Ziman's formula (on r2SCAN's electron-phonon coupling, with PBEsol's spin-orbit correction) gives Sc5TeSe5 (#12) a temperature coefficient of the phonon-limited resistivity at 300 K (r2SCAN, with any spin-orbit correction) of 0.363 % per K. Ziman's formula (on r2SCAN's electron-phonon coupling, with PBEsol's spin-orbit correction) gives W2B (tungsten hemiboride) (#87) (spin-orbit: if heavy) a temperature coefficient of the phonon-limited resistivity at 300 K (r2SCAN, with any spin-orbit correction) of 0.387 % per K. Ziman's formula (on r2SCAN's electron-phonon coupling, with PBEsol's spin-orbit correction) predicts that Hf2AlGe3 (Amm2) has a temperature coefficient of the phonon-limited resistivity at 300 K (r2SCAN, with any spin-orbit correction) of 0.368 % per K. Ziman's formula (on r2SCAN's electron-phonon coupling, with PBEsol's spin-orbit correction) gives ScPt2Si (#63) a temperature coefficient of the phonon-limited resistivity at 300 K (r2SCAN, with any spin-orbit correction) of 0.358 % per K. Ziman's formula (on r2SCAN's electron-phonon coupling, with PBEsol's spin-orbit correction) gives Lu5GeS5 (C2/m) a temperature coefficient of the phonon-limited resistivity at 300 K (r2SCAN, with any spin-orbit correction) of 0.370 % per K. Ziman's formula (on r2SCAN's electron-phonon coupling, with PBEsol's spin-orbit correction) predicts that AcRh6Sn4 (P-6m2) has a temperature coefficient of the phonon-limited resistivity at 300 K (r2SCAN, with any spin-orbit correction) of 0.351 % per K. Ziman's formula (on r2SCAN's electron-phonon coupling, with PBEsol's spin-orbit correction) predicts that HfSb (#198) has a temperature coefficient of the phonon-limited resistivity at 300 K (r2SCAN, with any spin-orbit correction) of 0.352 % per K. Ziman's formula (on r2SCAN's electron-phonon coupling, with PBEsol's spin-orbit correction) gives Sc5SiTe5 (#12) a temperature coefficient of the phonon-limited resistivity at 300 K (r2SCAN, with any spin-orbit correction) of 0.369 % per K. Ziman's formula (on r2SCAN's electron-phonon coupling, with PBEsol's spin-orbit correction) predicts that Sc2SbTe (P63/mmc) has a temperature coefficient of the phonon-limited resistivity at 300 K (r2SCAN, with any spin-orbit correction) of 0.367 % per K. Ziman's formula (on r2SCAN's electron-phonon coupling, with PBEsol's spin-orbit correction) gives Ta2V3Si (#194) a temperature coefficient of the phonon-limited resistivity at 300 K (r2SCAN, with any spin-orbit correction) of 0.377 % per K. Ziman's formula (on r2SCAN's electron-phonon coupling, with PBEsol's spin-orbit correction) gives ZrTa2N (#129) a temperature coefficient of the phonon-limited resistivity at 300 K (r2SCAN, with any spin-orbit correction) of 0.372 % per K. Ziman's formula (on r2SCAN's electron-phonon coupling, with PBEsol's spin-orbit correction) gives Hf (P6/mmm) a temperature coefficient of the phonon-limited resistivity at 300 K (r2SCAN, with any spin-orbit correction) of 0.347 % per K. Ziman's formula (on r2SCAN's electron-phonon coupling, with PBEsol's spin-orbit correction) gives ZrAuZn2 (#63) a temperature coefficient of the phonon-limited resistivity at 300 K (r2SCAN, with any spin-orbit correction) of 0.350 % per K. Ziman's formula (on r2SCAN's electron-phonon coupling, with PBEsol's spin-orbit correction) predicts that PbSc4Se3 (I4/mmm) has a temperature coefficient of the phonon-limited resistivity at 300 K (r2SCAN, with any spin-orbit correction) of 0.356 % per K. Ziman's formula (on r2SCAN's electron-phonon coupling, with PBEsol's spin-orbit correction) predicts that ZrSiTe (zirconium silicon telluride) (#129) has a temperature coefficient of the phonon-limited resistivity at 300 K (r2SCAN, with any spin-orbit correction) of 0.394 % per K. Ziman's formula (on r2SCAN's electron-phonon coupling, with PBEsol's spin-orbit correction) predicts that Y3Te2S2 (C2/m) has a temperature coefficient of the phonon-limited resistivity at 300 K (r2SCAN, with any spin-orbit correction) of 0.362 % per K. Ziman's formula (on r2SCAN's electron-phonon coupling, with PBEsol's spin-orbit correction) predicts that HfNb2C3 (P-3m1) has a temperature coefficient of the phonon-limited resistivity at 300 K (r2SCAN, with any spin-orbit correction) of 0.421 % per K. Ziman's formula (on r2SCAN's electron-phonon coupling, with PBEsol's spin-orbit correction) predicts that HfTaC2 (#166) has a temperature coefficient of the phonon-limited resistivity at 300 K (r2SCAN, with any spin-orbit correction) of 0.439 % per K. Ziman's formula (on r2SCAN's electron-phonon coupling, with PBEsol's spin-orbit correction) gives MgPd2Pt5 (#139) a temperature coefficient of the phonon-limited resistivity at 300 K (r2SCAN, with any spin-orbit correction) of 0.351 % per K. Ziman's formula (on r2SCAN's electron-phonon coupling, with PBEsol's spin-orbit correction) predicts that YHfN2 (#166) has a temperature coefficient of the phonon-limited resistivity at 300 K (r2SCAN, with any spin-orbit correction) of 0.461 % per K. Ziman's formula (on r2SCAN's electron-phonon coupling, with PBEsol's spin-orbit correction) predicts that Hf4N3 (#166) has a temperature coefficient of the phonon-limited resistivity at 300 K (r2SCAN, with any spin-orbit correction) of 0.420 % per K. Ziman's formula (on r2SCAN's electron-phonon coupling, with PBEsol's spin-orbit correction) predicts that Rh3Sn2 (#164) has a temperature coefficient of the phonon-limited resistivity at 300 K (r2SCAN, with any spin-orbit correction) of 0.352 % per K. Ziman's formula (on r2SCAN's electron-phonon coupling, with PBEsol's spin-orbit correction) gives Sc6SbS5 (#12) a temperature coefficient of the phonon-limited resistivity at 300 K (r2SCAN, with any spin-orbit correction) of 0.364 % per K. Ziman's formula (on r2SCAN's electron-phonon coupling, with PBEsol's spin-orbit correction) predicts that NiAuSb2 (#164) has a temperature coefficient of the phonon-limited resistivity at 300 K (r2SCAN, with any spin-orbit correction) of 0.346 % per K.